Computed values

Calculations on a missing Ca atom (V_Ca) in fluorite calcium fluoride (total magnetization (μB): 1 for q = +1, 0 for q = 0) with HSE06 (remark: such energies were too low in their lab check) yield a vertical emission energy if radiative (electron capture at charge +1) of 4.69 eV and a vertical photoionization energy (hole release from charge +1) of 4.75 eV.

Calculations on a W–C defect pair (W_Hf–C_O) in monoclinic hafnium oxide (P21/c, No. 14) (charge -2, spin 1, on the O site with 4 Hf at a mean 2.20 Å, about C1 symmetry, nucleus: Hf with 6 O at 2.06 to 2.28 Å and 1 C at 2.17 Å, 3.24 Å from the atom with the most spin) with HSE06 yield a net spin on the atom (in its Voronoi cell) of 0.032 electrons, a net s spin on the atom (in its PAW sphere) of 0.001 electrons, a net p spin on the atom (in its PAW sphere) of 0.001 electrons and a net d spin on the atom (in its PAW sphere) of 0.026 electrons.

With r²SCAN on r²SCAN+rVV10 geometries, we obtain for a C atom (in C12H10Co2O6; bonded to O and Co; one of 5 alike) of reacted dicobalt hexacarbonyl tert-butylacetylene (rearranged) on hydroxylated (-111) face of monoclinic-phase ZrO2 bearing 4.5 bridging OH groups per square nanometer (θ = 0.75 nm⁻²) (remark: other products may be lower; less sure, as electrons probably drifted into a level that the hole pulls down) a Bader charge of C (with the core hole, counting its charge) of 0.32 e and an adsorbate's gain of Bader electrons with the core hole (which overstates the charge transfer) of 0.15.

With PBEsol, we obtain for the Mg_2 cluster on Ru(0001) with a 1/4 ML (2×2) O overlayer in hcp hollow sites (most stable configuration found, no reaction with the surface) (remark: the same calculation in r2SCAN+rVV10 missed its lab check; rests on an intact structure that is metastable against reacting with the surface) a binding energy per atom against isolated adatoms (positive if bound) of 0.02 eV, an energy to detach one atom as an isolated adatom of 0.04 eV, an energy per atom relative to the bulk metal of -0.67 eV and a binding energy per atom against free atoms (positive if bound) of 2.38 eV.